tetragonal hafnium oxide, interstitial Ru atom / r²SCAN (remark: this charge state isn't settled) / shortest Ru–O bond length, q = +6 1.86 Å / shortest Ru–O bond length, q = +5 1.91 Å / shortest Ru–O bond length, q = +3 1.99 Å / shortest Ru–O bond length, q = +2 2.03 Å / shortest Ru–O bond length, q = 0 2.03 Å / shortest Ru–O bond length, q = -1 2.11 Å
YAG (Y3Al5O12) in Ia-3d, Ru on Al's site, on the 16a site with 6 O neighbours at a mean 1.92 Å / r²SCAN / shortest Ru–O bond length, q = +2 1.95 Å / Δr(Ru) from the lattice site, q = +2 0.00 Å / shortest Ru–O bond length, q = +1 2.00 Å / Δr(Ru) from the lattice site, q = +1 0.00 Å / shortest Ru–O bond length, q = 0 2.05 Å / Δr(Ru) from the lattice site, q = 0 0.00 Å
tetragonal barium titanate, Ru atom occupying a Ti lattice site / HSE06 (remark: the perfect host is probably unstable at 0 K) / shortest Ru–O bond length, q = +1 1.85 Å / Δr(Ru) from the lattice site, q = +1 0.13 Å / shortest Ru–O bond length, q = 0 1.93 Å / Δr(Ru) from the lattice site, q = 0 0.14 Å / shortest Ru–O bond length, q = -1 2.04 Å / Δr(Ru) from the lattice site, q = -1 0.13 Å
alpha-alumina, Ru atom occupying an Al lattice site / DD-RSH-CAM / shortest Ru–O bond length, q = +3 1.86 Å / Δr(Ru) from the lattice site, q = +3 0.14 Å / shortest Ru–O bond length, q = +2 1.88 Å / Δr(Ru) from the lattice site, q = +2 0.06 Å / shortest Ru–O bond length, q = +1 1.93 Å / Δr(Ru) from the lattice site, q = +1 0.06 Å
cubic yttrium oxide in Ia-3, Ru atom occupying an Y lattice site, Wyckoff 8a site, 6-fold coordinated by O, mean neighbour distance 2.28 Å / DD-RSH-CAM / shortest Ru–O bond length, q = +4 1.86 Å / Δr(Ru) from the lattice site, q = +4 0.25 Å / shortest Ru–O bond length, q = +3 1.86 Å / Δr(Ru) from the lattice site, q = +3 0.14 Å / shortest Ru–O bond length, q = +2 1.97 Å / Δr(Ru) from the lattice site, q = +2 0.00 Å
anatase TiO2 in I41/amd, interstitial Ru / DD-RSH-CAM / shortest Ru–O bond length, q = +6 1.81 Å / shortest Ru–O bond length, q = +3 1.94 Å / shortest Ru–O bond length, q = +2 2.00 Å / shortest Ru–O bond length, q = 0 2.07 Å
hexagonal lanthanum oxide, Ru atom occupying a La lattice site / r²SCAN / shortest Ru–O bond length, q = 0 1.94 Å / Δr(Ru) from the lattice site, q = 0 0.96 Å / shortest Ru–O bond length, q = -1 1.95 Å / Δr(Ru) from the lattice site, q = -1 1.07 Å / shortest Ru–O bond length, q = -2 2.03 Å / Δr(Ru) from the lattice site, q = -2 1.19 Å
rhombohedral YOF in R-3m, Ru on Y's site / HSE06 / shortest Ru–O bond length, q = -3 2.09 Å / Δr(Ru) from the lattice site, q = -3 1.25 Å